Simulation summary

When CuHg2GaTe2S2 (C2) is calculated with DFT-HSE06 (remark: doubtful: it includes the strain energy of another functional's geometry), the enthalpy of mixing ΔH_mix from the I-42m end members CuHg2GaS4 and CuHg2GaTe4 is 23.40 meV atom⁻¹. When CuHg2GaTeS3 (Cm) is calculated with DFT-HSE06 (remark: doubtful: it includes the strain energy of another functional's geometry), the enthalpy of mixing ΔH_mix from the I-42m end members CuHg2GaS4 and CuHg2GaTe4 is 26.16 meV atom⁻¹.